DFT results

Co(CH3C(CH2)CH3)(tmeda)Cl adsorbed on Al/Co-terminated CoAl(110), tmeda: tetramethylethylenediamine by rev-vdW-DF2 (remark: a bond is so stretched that an adsorbate may be little more than its pieces) => internal Co-Cl bond length of the adsorbate 2.37 Å